Simulation summary

We ran PBEsol on r2SCAN geometries on an extra Pd atom in amorphous Ir45Ta55 (relaxed from the largest voids, mean over sites) (remark: not checked against measurements; a learned potential made the glass) and found that its solution energy relative to bulk Pd is -0.17 eV and its saddle-point solution energy of the lowest-barrier hop vs. bulk Pd is 1.40 eV.

When a Zn atom (bonded to 4 O and 1 H; to 4 O without the defect; 2.07 Å from the defect) at an O vacancy holding one H (charge -1; as H on metal; the missing O was bonded to 1 Ga and 2 Zn; nearest metals Zn at 1.6 Å, Ga at 1.6 Å, Zn at 2.6 Å, Zn at 2.7 Å and Zn at 3.4 Å) in amorphous oxide with a metal composition of In:Ga:Zn = 2:1:1 is calculated with DFT (r2SCAN) (remark: such values missed their lab check; a learned potential made the glass; it may ionize in a larger cell; metals trap two of the electrons, and in HSE06 such forms are almost never as stable as charge +1; the sign means little, as η is near 1), the ⁶⁷Zn NQCC (C_Q) is 16.7 MHz and the electric field gradient asymmetry parameter is 0.97.

We ran hybrid DFT (HSE06) on the Ga_Si-Mg_Si associate in low quartz (SiO2) (lowest-energy configuration for each charge state) (remark: depends on the cell's size; not checked against measurements) and found that its change in charged-state formation energy at EF = VBM, q = -1, hydrostatic ΔV/V = -1.5% is 108 meV, its change in charged-state formation energy at EF = VBM, q = -1, hydrostatic ΔV/V = +1.5% is -112 meV, its formation energy at -2% (001) biaxial strain relative to the unstrained crystal, charge state -1, Fermi level at the valence band maximum is 371 meV, its formation energy at +2% (001) biaxial strain relative to the unstrained crystal, charge state -1, Fermi level at the valence band maximum is -414 meV, its ΔE_form (-1% strain, uniaxial stress ∥ [100], q = -1, EF at VBM, most stable orientation) is 42 meV and its ΔE_form (+1% strain, uniaxial stress ∥ [100], q = -1, EF at VBM, most stable orientation) is -139 meV.

When Pd_Al in 2H-AlN (charge -1, spin 1, about Cs symmetry, nucleus: N with 4 Al at 1.90 to 1.91 Å, 3.04 Å from the atom with the most spin) is calculated with hybrid DFT (HSE06), the local p-channel spin population (PAW-sphere projection) is 0.020 electrons.

We ran r2SCAN+rVV10 on a parallel-plate capacitor of wurtzite-type AlN(0001) with both Pt(111) plates grounded (8 cation planes thick, fcc Pt strained to fit the film, single domain, with 1/3 F added for each outermost cation at its top interface, polarized away from the top interface) (remark: not checked against measurements; an interface reacted) and found that its out-of-plane electric field in the film (negative when opposite to the polarization) is 2.7 MV/cm.

We ran DFT (r2SCAN) on F-43m BP containing 6.7×10²⁰ cm⁻³ of Sn_B defects (1.56% of B sites) (without spin-orbit coupling, periodic arrangement of neutral dopant atoms, undoped bulk r2SCAN cell dimensions) (remark: not checked against measurements) and found that its theoretical undoped band-gap energy Eg0 is 1.411 eV.

When the reaction N(surface) + 3/2 Br2(g) → 3 Br(surface) + 1/2 N2(g) on rearranged form of bare β-Si3N4(0001), after replacing 0.7 N per nm² by 3 Br each (1.50 nm² cell) is calculated with HSE06//r2SCAN+rVV10 (remark: not checked against measurements; a rebuilt layer, which a real surface needn't reach; its edge-sharing tetrahedra may be unusually reactive), the average reaction energy from zero to this coverage is -6.53 eV.

We ran HISS on the P_Ge-V_Si associate in zinc-blende Si0.5Ge0.5 (atomically ordered alloy, net magnetization 2 μB/cell (q = -1), 1 μB/cell (q = -2)) (remark: the spin is unsure; such values missed their lab check) and found that its vertical defect-to-conduction-band transition energy, initial charge -2 is 0.39 eV, its classical (Franck-Condon) emission energy for radiative hole capture at charge -2 is 0.96 eV and its E_opt (vertical), hole photoionization to the valence band from charge -1 is 1.32 eV.

We ran HSE06 on r2SCAN geometries on titanium on the gallium sublattice at the Ga-core 30° Shockley partial dislocation in GaAs (space group #216) (Burgers vector 1/6⟨112⟩, line along ⟨110⟩, glide plane (111), core structure: glide set, with its core atoms paired along the line, one defect per 16.0 Å of line) (remark: the same calculation in r2SCAN missed its lab check in Si) and found that its Eb to the dislocation (Eb > 0 attractive), EF − E_VBM = 0.42 eV is 0.41 eV and its Eb to the dislocation (Eb > 0 attractive), EF − E_VBM = 1.27 eV is 0.31 eV.

When Zn_4 on clean RuAl(110) (most favorable adsorption geometry found, cluster unreacted with the surface) is calculated with DFT-PBEsol (remark: the same calculation in r2SCAN+rVV10 missed its lab check; a larger cell may hold a lower, longer shape), the per-atom dissociation energy of the supported cluster into isolated adatoms is 0.07 eV, the reaction energy for cluster(N) → cluster(N−1) + isolated adatom, all adsorbed is -0.19 eV, the formation energy per atom relative to the bulk metal is -0.43 eV, the binding energy per atom relative to free atoms (positive = bound) is 2.01 eV and the binding energy relative to separate adsorbed clusters of 2 and 2 atoms (positive if bound) is -0.15 eV.

When hcp Ru (11-22)[1-100] symmetric tilt grain boundary containing Cr (0.95 nm² per solute atom) is calculated with DFT (r2SCAN) (remark: only its sign was checked against measurements; the host has moments that may be an artifact), the solute-induced change in the work of separation per solute atom in the Rice-Wang model, lowest-energy site on either fracture surface (negative = embrittling) is -0.40 eV and the change in work of separation per unit area (solute at its most stable site on either fracture surface) is -0.07 J/m2.

We ran rev-vdW-DF2//r2SCAN+rVV10 on Zr(NMe2)4 adsorbed on Ge(100)-(2×1), with one OH and one H on each dimer, and every OH on the same side of the row (coverage 0.78 per nm², reacted: ZrC8H25N4 (with H from the surface, on O)) (remark: not checked against measurements; other products may be lower) and found that its E_ads for reactive adsorption from the gas phase (negative if exothermic) is -2.42 eV.

We ran rev-vdW-DF2 on CH3CH2CH2C* → CH3CH2CHC* + H* on Al/Cu-terminated η2-CuAl(001) (axes b < c < a) and found that its C-H separation at the saddle point for the dissociating bond is 1.80 Å, its ν‡ (magnitude of the imaginary frequency, fixed slab) is 657 cm^-1, its q_Bader(ads) at the TS is -1.88 e and its change in forward activation energy on including zero-point energy is -0.16 eV.

We ran RPBE on rescaled PBEsol geometries on the step running along the [1-12] direction on the (110) facet of Ir (space group #225) (obtained from the unreconstructed stepped (7 5 -1) surface with single-layer steps and 6.6 Å terraces) (remark: the same calculation in r2SCAN+rVV10 missed its lab check) and found that its formation energy per step-edge period is 202 meV and its formation energy per unit length of step edge is 42.5 meV/Å.

When an O atom (bonded to 3 Ga at 1.84 to 1.98 Å) in amorphous oxide with a metal composition of In:Ga:Zn = 2:3:1 (pristine, quenched model 5) is calculated with HSE06 on r2SCAN geometries (remark: such values missed their lab check; a learned potential made the glass), the ¹⁷O QCC (C_Q) is 6.13 MHz.

We ran DFT (r2SCAN) on GaN:B (P6₃mc) with [B] = 6.1×10²⁰ cm⁻³ (1.39% of Ga sites) (without spin-orbit coupling, periodic arrangement of neutral dopant atoms, undoped bulk r2SCAN cell dimensions) (remark: not checked against measurements) and found that its CB velocity ratio (doped/undoped, corrected for zone folding, at the EF expected for 1 e⁻ per dopant) is 0.99, its unfolded CB spectral weight at EF assuming 1 e⁻ per dopant is 99 %, its fraction of conduction-band weight on boron at the level one electron per dopant would fill to is 0.3 % and its projected weight of the undoped conduction band on the atom to be replaced, at the level one electron per dopant would reach is 0.5 %.

We ran LAK on r2SCAN geometries on an O atom (bonded to 3 In; 3.42 Å from the defect) at interstitial H (charge +1; as a hydroxyl; nearest metals In at 2.6 Å, In at 2.7 Å, In at 2.8 Å, In at 2.9 Å and In at 2.9 Å) in In2O3 in the amorphous phase (remark: such values missed their lab check; a learned potential made the glass) and found that its ¹⁷O QCC (C_Q) is 5.71 MHz.

When the gas-phase reaction Ga(CH3)3 + CH3SH → Ga(CH3S)(CH3)2 + CH4 is calculated with ωB97M-V//ωB97X-D3(BJ), the Eckart κ(T) for the highest transition state at T = 100 °C is 3.1, the Eckart κ(T) for the highest transition state at T = 200 °C is 2, the Eckart κ(T) for the highest transition state at T = 300 °C is 1.6 and the Eckart κ(T) for the highest transition state at T = 400 °C is 1.4.

When an H atom (of a hydroxyl; nearest O at 0.986 and 1.68 Å; its O has In at 2.13 Å (which has 5 O), In at 2.16 Å (6 O)) at interstitial H (charge -1; as a hydroxyl; nearest metals In at 2.4 Å, In at 2.5 Å, In at 2.7 Å, In at 2.9 Å and Ga at 3.2 Å) in amorphous oxide with a metal composition of In:Ga:Zn = 10:1:1 is calculated with DFT (r2SCAN) (remark: such values missed their lab check, which had only other elements; a learned potential made the glass; it may ionize in a larger cell; metals trap two of the electrons, and in HSE06 such forms are almost never as stable as charge +1; includes a lasting rearrangement of the glass), the ²H NMR quadrupolar coupling parameter C_Q is 0.227 MHz and the electric field gradient asymmetry parameter is 0.08.

When the post-reaction complex of the ligand exchange ScBr3 + TiCl4 → ScBr2Cl + TiBrCl3 in the gas phase (calculated as a singlet) is calculated with ωB97X-D3(BJ), the Ti-Br internuclear distance for the bond formed in going from reactants to products is 2.28 Å and the Ti–Br Mayer BO (bond made in the reaction) is 1.33.

When V_O near the a-Al2O3/1L-WSe2 interface (at a depth of 5.8 Å in amorphous Al2O3 from interface 1, 4-fold coordinated by Al) is calculated with HSE06+D3(BJ) (remark: one site in one model; this method missed its lab check), the isotropic hyperfine coupling constant A_iso of the 27Al nucleus with the most spin density, charge state +1 is 325.0 MHz.

We ran DD-RSH-CAM on Pb_Ga in ordered Ga0.5Al0.5Sb (space group #115) (ordered alloy) (remark: this method missed its lab check) and found that its highest stable defect charge state is 1 e.

When the recoil ejection of F from the surface of monolayer of MoS2, then modified (added F: 1.4 per nm²) (kick along the outward normal to the F atom, which has 1 F-S bond to the surface and is outermost, 1.40 nm² cell at 0 K) is calculated with r2SCAN molecular dynamics (remark: not checked against measurements; the fragment may still share charge with the slab where its flight was stopped; from the kinematics of one elastic head-on hit from behind, so not a sputtering threshold), the incident He ion energy Ei at which T_max reaches the recoil threshold is 4.58 eV, the incident Ne ion energy Ei at which T_max reaches the recoil threshold is 2.64 eV, the incident Ar ion energy Ei at which T_max reaches the recoil threshold is 3.02 eV, the incident Kr ion energy Ei at which T_max reaches the recoil threshold is 4.37 eV, the incident Xe ion energy Ei at which T_max reaches the recoil threshold is 5.97 eV and the threshold electron energy for knock-on ejection is 22.3 keV.

We ran CCSD(T)//ωB97X-D3(BJ) on the gas-phase dissociative ionization e⁻ + YH(NMe2)2 → YH(NMe2)⁺ + NMe2 + 2 e⁻ (remark: not checked against measurements) and found that its Eth (thermochemical, 0 K) is 9.39 eV.